Computed values

r2SCAN+rVV10 gives NaInBr4 (space group P212121) a formation energy from the elements of -1.24 eV/atom.

r2SCAN gives the 119Sn Mössbauer spectrum of Y2Pt3GaSn4 (space group P-4m2) a site-averaged isomer shift δ_IS (CaSnO3 or SnO2 reference) of 1.55 mm/s.

r2SCAN gives Ca5Ag2Cd (space group I4/mcm) (remark: metallic, and in good metals electrons carry most of the heat) a bulk modulus divided by modulus of rigidity of 2.15, a compressional wave velocity of 3.70 km/s, a transverse sound velocity of 1.98 km/s, a mean sound speed of 2.21 km/s, a characteristic Debye temperature Θ of 211 K and a minimum lattice thermal conductivity of 0.44 W m⁻¹ K⁻¹.

r2SCAN+U+rVV10 shifted to the HSE06 gap predicts that KMoH2Cl8 (space group P-1) has a theoretical excess of the optical onset over the energy gap of 0.52 eV, an absorption threshold for vertical transitions at α = 10 μm⁻¹ of 2.32 eV, a linear absorption coefficient (direct transitions, 589 nm) of 1.4 per μm and a theoretical maximum power conversion efficiency of a 0.5 μm thick solar cell from direct absorption of 19.1 %.

r2SCAN gives Ba2Cu3Al5 (space group Ibam) a shortest Cu–Al distance of 2.52 Å and a shortest Ba–Cu distance of 3.40 Å.

r2SCAN+rVV10 predicts that C24H16CoN10Se2 (space group P-1) has a conduction-band effective mass at 10° from [011] of 3.9 m₀ and a conduction-band effective mass at 5° from [11−1] of 24 m₀.

r2SCAN gives Gd3Pt2In3 (space group P-62m) a shortest Gd–Pt distance of 2.96 Å and a shortest Pt–In distance of 3.04 Å.

r2SCAN predicts that Na2GeO3 (space group Cmc21) has a splitting of the top two valence bands of 0.00 eV.